Computed values

| Formula | System | Method | Result |
|---|---|---|---|
| first transition state in the aqueous cleavage of the B-O bond of B(OH)2-OSi(OH)3 (a cluster model of borosilicate glass) by water | 1 further explicit water, in pure water, associative path; at this point: B-O forms | ωB97M-V/SMD//B3LYP-D4 | B–O(leaving group) Wiberg bond index 0.87; IAO net charge q(B) of the central atom 0.92 e; IAO charge on the leaving O -0.90 e; B-O Wiberg bond order (forming bond) 0.30 |
| second intermediate in the aqueous cleavage of the B-O bond of B(OH)2-OSi(OH)3 (a cluster model of borosilicate glass) by acid hydrolysis with H3O⁺ | 4 further explicit waters, etchant at 1 mol/L, associative path; at this point: adduct | ωB97M-V/SMD//B3LYP-D4 | B–O(leaving group) Wiberg bond index 0.60; IAO net charge q(B) of the central atom 0.92 e; IAO charge on the leaving O -0.78 e |